DFT results

Calculations on AlTaO4 (space group No. 216) with HSE06 yield a calculated band-gap energy of 6.47 eV.
With r2SCAN, we obtain for TiCuB (space group No. 63) (-0.75% biaxial strain in the (001) plane) a longest B–neighbour distance in the first coordination sphere of 1.756 Å and a (001) out-of-plane strain of 0.424 %.